Calculated properties

encounter complex for gas-phase conversion of HfH2(CH3O)2 and BH3 into HfH3(CH3O) and BH2OCH3 by ligand exchange, singlet state
functional: ωB97X-D3(BJ)
Hf-O distance (bond that the reaction breaks): 1.91 Å
Hf-O Mayer bond order (bond that the reaction breaks): 1.10
B-H distance (bond that the reaction breaks): 1.26 Å
B-H Mayer bond order (bond that the reaction breaks): 0.67
Hf-H distance (bond that the reaction forms): 2.11 Å
Hf-H Mayer bond order (bond that the reaction forms): 0.29

exit-channel complex of the gas-phase HfH3(CH3O) + SiH4 → HfH4 + SiH3OCH3 ligand exchange, singlet state
functional: ωB97X-D3(BJ)
Hf-O distance (bond that the reaction breaks): 2.15 Å
Hf-O Mayer bond order (bond that the reaction breaks): 0.46
Si-H distance (bond that the reaction breaks): 1.88 Å
Si-H Mayer bond order (bond that the reaction breaks): 0.34
Hf-H distance (bond that the reaction forms): 1.91 Å
Hf-H Mayer bond order (bond that the reaction forms): 0.60

exit-channel complex of the gas-phase Hf(CH3O)(CH3)3 + Al(CH3)3 → Hf(CH3)4 + Al(CH3O)(CH3)2 ligand exchange, singlet state
functional: ωB97X-D3(BJ)
Hf-O distance (bond that the reaction breaks): 2.09 Å
Hf-O Mayer bond order (bond that the reaction breaks): 0.60
Al-C distance (bond that the reaction breaks): 4.25 Å
Al-C Mayer bond order (bond that the reaction breaks): 0.00
Hf-C distance (bond that the reaction forms): 2.22 Å
Hf-C Mayer bond order (bond that the reaction forms): 1.07